DFT results

Si36B2C33O [P31m] was studied in r2SCAN meta-GGA, where its theoretical electronic band gap equals 1.1 eV. LaPdSe [No. 129] was studied in HSE06 hybrid DFT, where its theoretical electronic band gap equals 0.0 eV. LuBO3 [No. 62] was studied in r2SCAN meta-GGA, where its magnetic moment per atom equals 0.0 μB/atom. Within r2SCAN meta-GGA, VMnCo2 [No. 225] is found to have a largest local moment of 3.36 μ_B, a volume magnetization μ0M of 1.45 T, an absolute spin polarisation at the Fermi level of 75 % and an energy of the lowest non-ferromagnetic order relative to the ferromagnetic state of 109 meV per magnetic atom. ZrTiTc [No. 156] was studied in DFT (PBEsol), where its shear modulus equals 58 GPa and its Young's modulus E equals 155 GPa. Within HSE06+D3, RbMo2O4F5 [No. 62] is found to have a magnetic moment per atom of 0.0 μB/atom. Ni2CuGa [No. 139] was studied in DFT (PBEsol), where its K0 equals 193 GPa. Within r²SCAN+rVV10, CuGeAsTe [R3m] is found to have a volumetric mass density of 5.81 g/cc, a formation energy ΔEcp relative to the most competing phases of 50 meV atom⁻¹, an E_coh of 3.48 eV per atom and a total density of states (TDOS) at EF of 0.25 per eV per atom.